{"compound": "C6H4ClNO3", "space_group": "P2_1/c", "method": "r2SCAN+rVV10", "electron effective mass m_e* at 10° from a [m_e]": 1.4, "effective electron mass at 10° to the ab-plane normal [m_e]": 5.2, "electron effective mass along the b axis [m_e]": 6.1}
{"compound": "NaAcTiO4 (sodium actinium titanium oxide)", "space_group": "P4/nmm", "method": "r2SCAN", "mean net atomic charge of Na from Bader analysis [e]": 0.89, "mean net atomic charge of Ac from Bader analysis [e]": 2.24, "mean net atomic charge of Ti from Bader analysis [e]": 2.25, "mean net atomic charge of O from Bader analysis [e]": -1.35}
{"compound": "Zn3Al intermetallic", "space_group": "P4/mmm", "method": "r2SCAN", "DOS at E_F [per eV per atom]": 0.31}
{"compound": "NiCu intermetallic", "space_group": "Cmmm", "method": "r2SCAN", "DOS at E_F [per eV per atom]": 0.62}